{"formula": "α-quartz GeO2", "sg": "No. 152", "case": "+3% (0001) biaxial strain, out-of-plane dimension fixed", "xc": "r2SCAN meta-GGA", "computed bandgap energy [eV]": 4.10, "expt.": "unstrained GeO2 (hexagonal, quartz type, P3121): band gap = 6.6 eV"}
{"formula": "W6PtAg", "sg": "No. 200", "xc": "r2SCAN meta-GGA", "computed bandgap energy [eV]": 0.00}